Calculated properties

With PBEsol, we obtain for a neutral Sn vacancy in Pd9Sn2Bi (P4/mmm) (24-atom cell, from the pure elements) a formation energy of 3.58 eV.
Calculations on a neutral Ge vacancy (site 2 of 3) in ordered Sn0.5Ge0.5 (P-1) (24-atom cell, Ge-rich) with HSE06 (remark: doubtful: it includes the strain energy of another functional's geometry) yield a formation energy of 1.95 eV.
With r2SCAN, we obtain for a neutral Ni vacancy in NiRh3B2 (C2/m) (36-atom cell, from the pure elements) a formation energy of 0.68 eV.
Calculations on a neutral Co vacancy (next to 4 Co, 4 Ru and 4 W) in Co3Ru3WTi (P4mm) (32-atom cell, from the pure elements) with MACE-MPA-0 (machine-learned potential) yield a formation energy of 2.10 eV.
Calculations on a neutral native Cs interstitial in LiCsTeCl6 (P312) (27-atom cell, from the pure elements) with r2SCAN yield a formation energy of -1.51 eV.
With MACE-MPA-0 (machine-learned potential), we obtain for a neutral Ti-on-Al antisite in TiNiAl2 (P4/mmm) (32-atom cell, from the pure elements) a formation energy of 0.82 eV.
With r2SCAN+D3(BJ)-ATM, we obtain for a neutral P-on-As antisite defect in GaIn2P2As (Cm) (36-atom cell, from the pure elements) a formation energy of -0.05 eV.
Calculations on a neutral Se-on-Te antisite defect (site 1 of 4) in ordered Mg0.125Cd0.875Se0.5Te0.5 (P3m1) (48-atom cell, from the pure elements) with MACE-MPA-0 (machine-learned potential) yield a formation energy of -0.36 eV.